CaScSn6 (space group P4/mmm) by PET-OMat-S (machine-learned potential) => Hill shear modulus 15.00 GPa, Hill Young's modulus E_H 40.77 GPa, c11 67.24 GPa, c12 36.43 GPa, c13 37.83 GPa, c33 74.42 GPa
Ni5Cu2 (space group Immm) by EAM (force field) => Hill shear modulus 81.14 GPa, Hill Young's modulus E_H 209.3 GPa, ν_VRH 0.290, longitudinal wave velocity of the polycrystalline aggregate 5.534 km/s, polycrystalline shear wave velocity 3.011 km/s, elastic-constant Debye temperature T_D 447.7 K
Cu2GeSc2Se8Si (space group C2) by SevenNet-0+D3(BJ) (machine-learned potential) => Hill shear modulus 10.76 GPa, Hill Young's modulus E_H 29.32 GPa, ν_VRH 0.362, longitudinal wave velocity of the polycrystalline aggregate 3.300 km/s, polycrystalline shear wave velocity 1.534 km/s, elastic-constant Debye temperature T_D 176.8 K
AsMgNi (space group F-43m) by PET-OMat-S (machine-learned potential) => Hill shear modulus 42.59 GPa, Hill Young's modulus E_H 110.4 GPa, c11 140.4 GPa, c12 65.56 GPa, c44 46.44 GPa, ν_VRH 0.297